ordered Mg0.5Zn0.5S [No. 26], -1.2% uniaxial strain parallel to [010]
functional: PBEsol+D3(BJ)
mean electron effective mass: 0.21 electron masses

Rb2CaMgSb2 [P-4m2], +1% uniaxial strain along [001], other dimensions held
functional: DFT-PBEsol
mean electron effective mass: 0.16 electron masses

In3GaSe3S [No. 160], shear strain of +2.4% between the [11-20] and [0001] directions
functional: rev-vdW-DF2
remark: doubtful: the gap is so narrow that the bands may be inverted
mean electron effective mass: 0.06 electron masses

Li5HF4 [No. 166], +1.5% biaxial strain parallel to (0001)
functional: DFT-PBEsol
mean electron effective mass: 0.74 electron masses

delafossite silver indium oxide [No. 166], shear strain of +3.6% between the [11-20] and [0001] directions
functional: BLYP+D3
mean electron effective mass: 0.28 electron masses

hafnium(IV) chloride [No. 13], -2% biaxial strain parallel to (001)
functional: DFT (LDA)
mean electron effective mass: 2.37 electron masses

Ba2CoZnO2S2 [No. 156]
functional: v2-sregTM
mean electron effective mass: 2.87 electron masses

RbY2TlSe4 [No. 187]
functional: SG4
mean electron effective mass: 0.64 electron masses

Ti2SnS6 [No. 164]
functional: HLE16
mean electron effective mass: 1.13 electron masses

La3CuPbS7 [No. 173]
functional: DFT-r2SCAN
mean electron effective mass: 0.70 electron masses

carbon monoxide [No. 62], at 2 gigapascals
functional: mBJ
mean electron effective mass: 1.41 electron masses

Ba2AuSe2Br [No. 166]
functional: DFT-r2SCAN
mean electron effective mass: 0.60 electron masses

C5H4Br2OS2 [No. 15], at 4 gigapascals
functional: vdW-DF-cx
mean electron effective mass: 0.86 electron masses

In4AlP4Sb [No. 44], at 1 gigapascals
functional: DFT-PBEsol
mean electron effective mass: 0.06 electron masses

Rb3K3Cd6AsP5 [P31m]
functional: DFT-r2SCAN
mean electron effective mass: 0.07 electron masses

SnO [Pmn21], +1.8% shear strain between [001] and [010]
functional: r²SCAN+D3(BJ)
remark: doubtful: the differences between the cells may be largely numerical noise or rounding
mean electron effective mass: 0.35 electron masses

CsNaInBi [R3m]
functional: DFT-PBEsol
mean electron effective mass: 0.34 electron masses

La2AgAuO4 [No. 2], +2% strain along [010], no Poisson relaxation
functional: r²SCAN-L
mean electron effective mass: 0.68 electron masses

C6H10Cl4N4Pt [No. 2], at 0.5 gigapascals
functional: r²SCAN+rVV10
mean electron effective mass: 2.59 electron masses

BaSrYNbO6 [No. 82]
functional: DFT-PBEsol
remark: doubtful
mean electron effective mass: 0.88 electron masses

HfH2S2 [No. 12], in the HfH2Se2 lattice
functional: rev-vdW-DF2
remark: doubtful
mean electron effective mass: 0.71 electron masses

ordered In0.875Al0.125N [No. 8], at 8 gigapascals
functional: DFT-PBEsol
remark: doubtful: the gap is so narrow that the bands may be inverted
mean electron effective mass: 0.05 electron masses

AgCNS [No. 15]
functional: DFT-r2SCAN
mean electron effective mass: 0.69 electron masses

K2Al2S3Te [C2], on the lattice of Ag2Al2S3Te
functional: DFT-r2SCAN
mean electron effective mass: 0.53 electron masses

YLuAl2O6 [No. 164], +2% uniaxial strain parallel to [1-100]
functional: revTPSS
mean electron effective mass: 0.36 electron masses

SrNiSO6 [P312], -0.5% biaxial strain in the (0001) plane
functional: DFT-PBEsol
mean electron effective mass: 2.81 electron masses

Hf2Sn3S4Se6 [No. 156]
functional: r²SCAN+D3(BJ)
mean electron effective mass: 0.51 electron masses

C10H4F3NO2S [No. 14], at 2 gigapascals
functional: DFT (LDA)
remark: doubtful
mean electron effective mass: 6.70 electron masses

scheelite-type strontium molybdate(VI), at 4 gigapascals
functional: vdW-DF2
mean electron effective mass: 2.53 electron masses

bismuth triselenide [No. 159], +1% biaxial strain parallel to (10-10)
functional: DFT-r2SCAN
mean electron effective mass: 0.26 electron masses
observed: unstrained Bi2Se3 (R-3m): electron mass 0.16 m_e (density-of-states, from transport, extrapolated to band edge)

Sr2TeSe2 [I4/mmm], at 1 GPa
functional: LAK
mean electron effective mass: 0.34 electron masses

RbAuH2S2 [Pm]
functional: DFT-r2SCAN
mean electron effective mass: 0.26 electron masses